Simulation summary

the aqueous oxidation of the Si-Si bond of Si(SiH3)2(OH)-SiH3 (a cluster model of silicon) by H2O2, no further explicit waters, etchant at 1 mol/L, one-step oxidation by DLPNO-CCSD(T)/CBS//B3LYP-D4 plus ωB97M-V/SMD solvation (remark: this method missed its lab check) -> free energy of the pre-reaction complex with respect to the isolated reactants at 25 °C 21.4 kJ mol⁻¹, Gibbs energy ΔG of the post-reactive complex relative to the reactants at infinite separation (25 °C) -518.4 kJ mol⁻¹